{"formula": "YCu6O8", "sg": "Fm-3m, cubic", "xc": "r2SCAN+U", "volume [Å³ per atom]": 13.2}
{"formula": "YScO3", "sg": "Ibca, orthorhombic", "xc": "r²SCAN", "calculated band gap [eV]": 4.54, "measured": "YScO3 (amorphous): band gap = 6.0 eV (film)"}
{"formula": "Li7Mn20O40", "sg": "P1", "xc": "r2SCAN+U", "volume [Å³ per atom]": 10.0}
{"formula": "RuO2", "sg": "Pa-3", "xc": "r²SCAN", "shear modulus [GPa]": 159, "Young's modulus [GPa]": 398}
{"formula": "Ru2O5", "sg": "Pbam, orthorhombic", "xc": "r²SCAN", "magnetic moment [μB per atom]": 0.00}
{"formula": "GaTi2SbO8", "sg": "Immm, orthorhombic", "xc": "r2SCANh", "formation energy [eV per atom]": -2.59}
{"formula": "ZrAsTe", "sg": "Immm, orthorhombic", "xc": "r2SCAN+rVV10", "calculated band gap [eV]": 0.00}
{"formula": "La3CoC3", "sg": "P4/mmm, tetragonal", "case": "double counting: fixed, bands: r2scan, kelvin: 600", "xc": "r2SCAN+DMFT at 600 K with a fixed double counting", "magnetic ions' share of the states at the poorer edge of the gap by DMFT, taken as 0 if there is no gap or a wide band sets it [%]": 0.00}
{"formula": "Ti2AuZnSb3", "sg": "Cm", "xc": "r²SCAN", "density [g/cm³]": 8.41, "energy above competing phases [meV/atom]": 48, "cohesive energy [eV/atom]": 3.49, "states at Fermi level [per eV per atom]": 0.23}
{"formula": "VMoO5", "sg": "Cc, monoclinic", "xc": "r2SCAN+U", "shear modulus [GPa]": 28, "Young's modulus [GPa]": 68}
{"formula": "(O2)6Al12(F2)F46", "sg": "P-1, triclinic", "xc": "r2SCAN+rVV10", "remark": "the magnetic order is undecided", "largest atomic moment [μB]": 0.31, "magnetisation [T]": 0.03, "lead of parallel spins over the best other order [meV per magnetic atom]": 0.0}
{"formula": "CrGe2O6", "sg": "Fdd2", "xc": "r2SCAN+U", "remark": "the magnetic order is undecided", "magnetic moment [μB per atom]": 0.22}
{"formula": "NiFe5B16N16S6", "sg": "C2, monoclinic", "xc": "r²SCAN", "volume [Å³ per atom]": 12.8}
{"formula": "SnMo3SiN5", "sg": "R-3m, rhombohedral", "xc": "r2SCAN+rVV10", "magnetic moment [μB per atom]": 0.00}
{"formula": "Ba11Fe6O8(AsO3)2(AsO4)6", "sg": "C2, monoclinic", "xc": "r²SCAN", "density [g/cm³]": 4.87, "energy above competing phases [meV/atom]": 89, "cohesive energy [eV/atom]": 5.09}
{"formula": "ScHf(CN2)2N", "sg": "C2/m", "xc": "r2SCAN+rVV10", "magnetic moment [μB per atom]": 0.00}